First-principles data

Na4Ti5O12 (P-3) | r2SCAN | ρ: 3.73 g/cc | ΔE vs. competing phases: -14 meV/atom | cohesive energy: 5.93 eV per atom